First-principles data

The (0001) surface plane of Co2AlSi2 in P-3m1, #164 (13.9 Å thin film) was studied in DFT-PBEsol (remark: doubtful: it includes the strain energy of another functional's geometry), where its E_surf equals 1.88 J m-2.